Task: estimate the r2SCAN with half a core hole result for an O atom (of a hydroxyl; neighbours In at 2.18 Å (which has 6 O), In at 2.19 Å (6 O); H at 0.981 Å; 0.98 Å from the defect) at interstitial H (charge +1; as a hydroxyl; nearest metals In at 2.7 Å, In at 2.7 Å, In at 2.7 Å, Ga at 3.0 Å and In at 3.3 Å) in amorphous In-Ga mixed oxide with a molar In-to-Ga ratio of 1:1 (1 eV broadening, energy scale calibrated to ZnO's measured peak) (remark: such values missed their lab check; a learned potential made the glass).
Answer: X-ray absorption onset E_onset at the O K edge (0.25 Mb criterion) 532.92 eV, centre of gravity of the oxygen K-edge X-ray absorption spectrum over 528–548 eV 539.96 eV, O K-edge NEXAFS peak position (1st of 2) 534.4 eV and hν at the 2nd of 2 O K-edge absorption maxima 540.1 eV